In the lab, Al2SiO5 (P-1) shows a band gap of 9.4 eV (kyanite, 300 K, normal-incidence specular reflectance). At the DFT-HSE06 level, kyanite (Al₂SiO₅) [P-1] shows a computed band gap of 7.70 eV.

At the r²SCAN+rVV10 level, lead zirconium sulfide (Pb₂ZrS₄) [Pbam] shows a computed band gap of 1.18 eV.

According to evGW0, zinc hafnium nitride (ZnHfN₂) [Pna2₁] has a computed band gap of 3.89 eV.

At the DFT-HSE06 level, inverse spinel Mg2SnO4 [Imma] shows a computed band gap of 4.52 eV.

When RuP4 (r, CdP4 type, P21/c) is measured, the band gap is 0.38 eV (powder, 300 to 500 K, thermal gap, twice the resistivity activation energy, resistivity vs temperature). At the DFT-HSE06 level, RuP₄ (ruthenium tetraphosphide) [P2₁/c] shows a computed band gap of 1.47 eV.

According to DFT-HSE06, Sc₂Se₂S [Fddd] has a computed band gap of 1.55 eV.

According to DFT-HSE06, CeGeO₄ (cerium(IV) germanate) [I4₁/amd] has a computed band gap of 3.33 eV.

At the HSEsol level, InAsS [P21/m] shows a computed band gap of 0.00 eV.

Experiment gives GeTe2 (phase not stated) an optical gap of 0.82 eV (film, annealed at 100 °C, partly crystallised, Tauc plot). According to HSEsol, GeTe₂ (germanium ditelluride) [I-42d] has a computed band gap of 0.82 eV.

According to HSE06+D3, InSbTe₄ [P-1] has a computed band gap of 0.00 eV.

According to r²SCAN+rVV10, calcium yttrium selenide (Ca₂YSe₃) [P-3m1] has a computed band gap of 0.00 eV.

According to DFT-r2SCAN, titanium molybdenum carbide (Ti₄MoC₅) [R-3m] has a computed band gap of 0.00 eV.

At the DFT-HSE06 level, cesium thulium mercury sulfide (CsTmHgS₃) [Cmcm] (remark: 4f levels left out) shows a computed band gap of 3.06 eV.

According to r²SCAN+U, Ni₂FeTi₃P₆O₂₄ [R3] has a computed band gap of 0.46 eV.

At the r²SCAN+U level, Fe₃CaSi₄O₁₂ [C2] shows a computed band gap of 2.57 eV.

In experiments on SiO2 (amorphous, fused silica), the band gap is 8.9 eV. According to DFT-HSE06, SiO₂ (silicon(IV) oxide) [I-42d] has a computed band gap of 7.71 eV.

According to G0W0 with spin-orbit coupling, CdSbP [C2] has a computed band gap of 0.67 eV.

At the DFT-r2SCAN level, hexagonal Laves phase Ir₂Mg shows a computed band gap of 0.00 eV.

According to r²SCAN+rVV10, Zr₅Al₄ intermetallic [P6₃/mcm] has a computed band gap of 0.00 eV.

According to r²SCAN+rVV10, Ca2Ni2Cu [Cmce] has a computed band gap of 0.00 eV.

According to an optimally tuned hybrid, CF-type calcium monoaluminate has a computed band gap of 8.21 eV.

At the DFT-r2SCAN level, lithium vanadium nitride (LiVN₂) [Pna2₁] shows a computed band gap of 1.58 eV.

According to DFT-r2SCAN, gadolinium bismuth oxide (Gd₂BiO₂) [I4/mmm] has a computed band gap of 0.00 eV.

According to DFT-HSE06, BaCa₂As₂O₈ [R-3m] has a computed band gap of 5.93 eV.